[GW (G0W0 from r2SCAN)] Mg6VO8 (Fm-3m, No. 225): theoretical smallest direct band-gap energy Eg,dir = 2.34 eV, abs(E_VBM↑ − E_VBM↓) = 2.78 eV, magnitude of the conduction-band-edge exchange splitting = 0.61 eV, QP weight at the VBM = 0.71, QP renormalization factor Z_CBM = 0.71
[r2SCAN+rVV10] C6H5Cl2NO (P2_1/c, No. 14): theoretical smallest direct band-gap energy Eg,dir = 2.21 eV